* indium(III) arsenide, silicon-for-indium substitution, q = +1, defect density 1×10²⁰ cm⁻³, without phonon-carrier scattering: HSE06 (partly with r2SCAN force constants) + T-matrix and Boltzmann transport (remark: the same calculation in r2SCAN missed its lab check on dopants that give free carriers; the defect's scattering is probably a little low) κ_ph at 300 K for a 20 nm phonon-boundary scattering length 2.92 W m⁻¹ K⁻¹, κ_ph at 300 K for a 100 nm phonon-boundary scattering length 6.14 W m⁻¹ K⁻¹, κ_ph at 300 K for a 1000 nm phonon-boundary scattering length 12.5 W m⁻¹ K⁻¹
* gaseous GaH(OiPr)⁻, singlet, anion of: hydrido(isopropoxo)gallium: ωB97X-D3(BJ) centre-to-ligand Ga–H distance 1.744 Å, interatomic distance d(Ga-O) 1.911 Å, ∠H–Ga–O 94 °
* WO2(OH)⁻ formation through loss of neutral OH in DEA to gaseous WO2(OH)2: B2GP-PLYP-D3(BJ)//ωB97X-D3(BJ) (remark: not checked against measurements) thermochemical onset at 0 K 3.07 eV
* wurtzite-type GaN with yttrium substituted on 8.33% of the cation sites, (0001) growth plane, -2% biaxial strain, one quasi-random Ga44Y4N48 simulation cell, free of domain walls: GGA-PBEsol (remark: not checked against measurements) piezoelectric tensor element e33 0.74 C/m², piezoelectric tensor element e31 -0.65 C/m², piezoelectric tensor element e15 -0.43 C/m², thin-film piezoelectric stress constant e31,f (clamped) -0.89 C/m²
* Si(100)-(2×1), with one H on each dimer atom, reaction Si-H* + Si(nPr)(OMe)3 → Si-Si(nPr)(OMe)2* + MeOH (ligand exchange on a hydrogen-ended surface), 1.18 nm² cell: rev-vdW-DF2//r2SCAN+rVV10 (remark: not checked against measurements) adsorption energy prior to reaction, negative for binding -0.50 eV, energy of the separated products relative to the separated reactants 0.50 eV, energy of the adsorbed products relative to the separated reactants, before desorption 0.20 eV, desorption energy of the gas-phase product 0.30 eV
* decomposition of adsorbed HN(CH3)2 to adsorbed N(CH3)2 and adsorbed H on silicon-terminated tetragonal MoSi2(112) with 14.5 extra silicon atoms preadsorbed per square nanometer, slab area 1.24 × 10⁻¹⁴ cm² per cell: harmonic transition-state theory on r2SCAN+rVV10//rev-vdW-DF2 (remark: the same calculation in rev-vdW-DF2 missed its lab check on clean surfaces' barriers; the surface itself rearranges; the layer rearranges into a higher form than its reference, and a lower one may exist; the layer is metastable) decadic logarithm of the forward rate coefficient in s⁻¹ at 200 °C 7.0, decadic logarithm of the forward rate coefficient in s⁻¹ at 300 °C 8.1, decadic logarithm of the forward rate coefficient in s⁻¹ at 400 °C 8.8
* an isolated pair of neutral P and Lu atoms, lowest electronic state found, classical scattering by the repulsive part of the potential, P striking Lu at rest, by laboratory energy: scalar-relativistic r2SCAN (remark: not checked against measurements) nuclear stopping power per unit atomic number density at 118 eV 118 eV Å², nuclear stopping power per unit atomic number density at 353 eV 219 eV Å², nuclear stopping power per unit atomic number density at 1177 eV 379 eV Å², nuclear stopping power per unit atomic number density at 3531 eV 582 eV Å²
* SiI2N(CH3)2(ads) → N(CH3)2(ads) + SiI2(ads) on Si-terminated t-WSi2(112): harmonic transition-state theory on r2SCAN+rVV10//rev-vdW-DF2 (remark: the same calculation in rev-vdW-DF2 missed its lab check on barriers) decadic logarithm of the forward rate coefficient in s⁻¹ at 200 °C 10.6, decadic logarithm of the forward rate coefficient in s⁻¹ at 300 °C 11.1, decadic logarithm of the forward rate coefficient in s⁻¹ at 400 °C 11.4
* isolated system of one neutral iron atom and one neutral gold atom, lowest potential curve found, separated-atom asymptote set to zero: scalar-relativistic Hartree-Fock (remark: not checked against measurements) interaction energy at a separation of 0.8 Å 432.9 eV, interaction energy at a separation of 0.9 Å 260.3 eV, interaction energy at a separation of 1 Å 162.6 eV, interaction energy at a separation of 1.1 Å 105.3 eV, interaction energy at a separation of 1.2 Å 70.55 eV, interaction energy at a separation of 1.3 Å 47.56 eV
* silicon atom replacing molybdenum in a free-standing 2H-MoSe2 monolayer: r2SCAN+rVV10 + SOC (remark: such values missed their lab check) transition level ε(2-/-) measured from the VBM 1.65 eV, transition level ε(2-/-) measured down from the CBM -0.19 eV, ε(-1/-2) − E_vac -3.83 eV
* CH2C(CH2)CH2O* → CH2C(CH2)CHO* + H* on Ru(0001): optB88-vdW//rev-vdW-DF2 (remark: not checked against measurements) reaction energy E_rxn, non-interacting separate adsorbates -0.42 eV
* model native oxide of W: a-WO3, 4.1 OH nm⁻², reaction O-H* + Hf(NMe2)4 → O-Hf(NMe2)3* + HNMe2 (Hf(NMe2)4 = tetrakis(dimethylamido)hafnium) at a full inhibitor layer of (dimethylamino)trimethylsilane (bound by SiMe3(NMe2) + H* → SiC3H9* + C2H7N; 2.7 per nm²), less one molecule per cell,, 1.46 nm² supercell, gas pressure 10 Pa: transition-state theory on HSE06-D3(BJ)//r2SCAN+rVV10 (remark: not checked against measurements; from a constrained structure, not a true saddle; its electronic state is in doubt; may be too low, as electrons probably enter the slab's coarsely sampled conduction band; one patch of a glass that a learned potential made; the top may be a constrained point on the way into the layer; with estimated vibrations) log₁₀ of the net reaction rate per surface site (s⁻¹) at 150 °C, side reactions ignored -17.7, log₁₀ of the net reaction rate per surface site (s⁻¹) at 250 °C, side reactions ignored -15.4, log₁₀ of the net reaction rate per surface site (s⁻¹) at 350 °C, side reactions ignored -13.8